Simulation summary

r2SCAN-L predicts that Cu₂SnTe₃ (space group Imm2, no. 44) has a DOS near EF (about ±0.2 eV) of 0.109 states/eV per atom.
MACE-MPA-0 (machine-learned potential) gives Cd₂AlBiO₆ (space group R3, no. 146) an average volume per atom of 13 Å³/atom.
r2SCAN+D3(BJ) predicts that LaY₅Cl₆ (space group Cm, no. 8) has a DOS near EF (about ±0.4 eV) of 0.917 states/eV per atom, a shear modulus (VRH average) of 10.95 GPa, an E_Hill of 28.54 GPa, a highest Γ-point phonon frequency of the simulation cell of 270.6 cm^-1 and a νH of 0.304.
SG4 gives Cd₂Hg₂ZnSe₅ (space group Cm, no. 8) (+1.5% equibiaxial strain in (001)) an average volume per atom of 28 Å³/atom.
HSE06 predicts that W₂Mo₂SiGe₇ (space group I4mm, no. 107) has a formation energy of -0.1 eV atom⁻¹.
r2SCAN+D3(BJ) predicts that WMo₃S₈ (space group P6̄m2, no. 187) ([11̄00], [0001] shear strain component = +3.38%) has an avg. NN distance rNN of 2.400 angstrom, a shortest center-to-vertex distance in the S coordination polyhedron of 2.398 angstrom and a maximum first-shell S–neighbour separation r_max of 2.406 angstrom.
rev-vdW-DF2 predicts that Sr₂CdBr₆ (space group P3̄1m, no. 162) (at 1.5 GPa) (remark: without LO-TO splitting) has a highest Γ-point phonon frequency of 165 cm^-1.
LDA gives MgPd₅Al₄ (space group P4/mmm, no. 123) a DOS near EF (about ±0.2 eV) of 0.334 states/eV per atom.